Calculated properties

* CaCuO2 (space group P4/mmm), Na substituting for Ca, 1 in 8: LAK density of states within about 0.4 eV of the Fermi level 0.189 states/eV per atom
* ordered Si0.125Ge0.875 (space group R3): GFN1-xTB (tight binding) density of states within about 0.4 eV of the Fermi level 0.197 states/eV per atom, energy of mixing from Si and Ge in the Ia-3 structure -23.23 meV/atom
* FeMnNi2 (space group P4/mmm), Cu at the Ni position (Cu_Ni), x_Cu = 25%: GGA-PBEsol density of states within about 0.4 eV of the Fermi level 1.144 states/eV per atom, spin polarisation near the Fermi level 9.83 %, net spin moment of the cell 10.72 μB, largest spin moment on one atom 2.603 μB
* K2Mg5Sn3 (space group I4/mmm): GGA-PBE density of states within about 0.4 eV of the Fermi level 0.256 states/eV per atom
* HfN4Nb2Ta (space group P3m1), neutral Ta-on-Hf antisite defect (Ta_Hf), supercell of 32 atoms: RPBE density of states within about 0.4 eV of the Fermi level 0.257 states/eV per atom
* NNbTa (space group P3m1), neutral vacant Nb site (Va_Nb), supercell of 27 atoms: GGA-PBEsol density of states within about 0.4 eV of the Fermi level 0.400 states/eV per atom
* Bi2Tl (space group P6/mmm), Ag at the Tl position (Ag_Tl), sublattice concentration 1/12: GGA-PBE (remark: doubtful) density of states within about 0.4 eV of the Fermi level 0.410 states/eV per atom
* Ta2Si (space group Fm-3m), neutral Ta vacancy, 24-atom cell: PW91 density of states within about 0.4 eV of the Fermi level 0.643 states/eV per atom